First-principles data

Formula; Case; Theory; Remark; Binding energy against the free atom (positive if bound) [eV]
single Pd adatom on TiN(111) with 1 ML of O occupying the sites of the next N layer; before reaction with the surface; GGA-PBEsol; "the same calculation in r2SCAN+rVV10 missed its lab check; an idealized termination"; 1.77
adsorbed Au monomer on fully H-capped Si(111) (one H per topmost Si); any adsorbate–surface reaction included; r2SCAN+rVV10; "this method missed its lab check; it reacts with the surface, and a lower structure may well be missing"; 1.61
one adsorbed Pt atom on the bare (110) surface of NiAl; before reaction with the surface; RPBE; the same calculation in r2SCAN+rVV10 missed its lab check; 4.73
Mg on 1L 1T-HfS2 (one adsorbed atom); before reaction with the surface; HSE06+D3(BJ)//r2SCAN+rVV10; "the same calculation in r2SCAN+rVV10 missed its lab check; the program warned about an electronic state"; 1.28
one adsorbed Bi atom on the bare (110) surface of RuO2; before reaction with the surface; r2SCAN+rVV10; "this method missed its lab check; the slab's magnetism may be an artefact"; 2.45
isolated Re atom on a single MoTe2 layer; before reaction with the surface; r2SCAN+rVV10; "this method missed its lab check; an atom lies within the surface"; 4.79
Pd₁ on bare wurtzite ZnO(10-10); before reaction with the surface; r2SCAN+rVV10; this method missed its lab check; 2.22
a single Zn adatom on bare GaN(10-10); unreacted with the surface; rev-vdW-DF2; the same calculation in r2SCAN+rVV10 missed its lab check; 0.84
a single Re adatom on hydroxylated monoclinic HfO2(-111), with 2.3 terminal OH and 2.3 bridging OH per nm²; including any reaction with the surface; HSE06+D3(BJ)//r2SCAN+rVV10; "the same calculation in r2SCAN+rVV10 missed its lab check; may include a change of the surface itself; it reacts with the surface, and a lower structure may well be missing"; 1.54